{"formula": "NaRuO3", "sg": "R-3", "xc": "r2SCAN meta-GGA", "calculated lowest direct bandgap [eV]": 1.09}
{"formula": "LiSnN", "sg": "R3m", "xc": "HSE06 hybrid DFT", "calculated lowest direct bandgap [eV]": 2.23}
{"formula": "BeMnO2", "sg": "P-4m2", "xc": "r2SCAN+U+rVV10", "calculated lowest direct bandgap [eV]": 3.12}
{"formula": "Cs2ThBr6", "sg": "P-3m1", "xc": "HSE06 hybrid DFT", "calculated lowest direct bandgap [eV]": 5.26}
{"formula": "Be2H2(NH2)Br", "sg": "C2", "xc": "HSE06 hybrid DFT", "calculated lowest direct bandgap [eV]": 6.25}
{"formula": "Cs2AuO", "sg": "Pnnm", "xc": "HSE06 hybrid DFT", "calculated lowest direct bandgap [eV]": 2.65}
{"formula": "scheelite-type KIO4", "xc": "HSE06 hybrid DFT", "calculated lowest direct bandgap [eV]": 4.22}
{"formula": "CsBiO3", "sg": "R-3", "xc": "HSE06 hybrid DFT", "calculated lowest direct bandgap [eV]": 2.55}